{"formula": "Mg2Pd", "sg": "P6222", "case": "(0001) surface", "xc": "r²SCAN", "work function [eV]": 4.2}
{"formula": "tin tungsten oxide Sn4WO11", "sg": "P-1, No. 2", "case": "temperature: 300", "xc": "r²SCAN", "lattice thermal conductivity along c at 300 K by the Boltzmann equation in r2SCAN [W/(m K)]": 17.23}
{"formula": "MgNb4O10", "sg": "P1", "xc": "AMSET without the carriers' screening of phonons (r²SCAN's bands fitted to HSE06's, with spin-orbit coupling)", "share of polar phonons in the pure crystal's scattering of holes at 600 K [%]": 87, "ratio of the best axis's peak power factor with holes at 600 K by AMSET to the worst axis's at that doping": 9.1, "peak power factor with holes at 600 K by AMSET along the best axis [μW/(cm K²)]": 6.5, "conductivity with 10¹⁹ holes per cm³ at 600 K by AMSET [S/cm]": 2, "mobility with 10¹⁹ holes per cm³ at 600 K by AMSET [cm²/(V s)]": 1}
{"formula": "Cu2In3Ga", "sg": "P-4m2", "xc": "r²SCAN", "density [g/cm³]": 7.63, "energy above competing phases [meV/atom]": 28, "cohesive energy [eV/atom]": 3.02, "states at Fermi level [per eV per atom]": 0.31}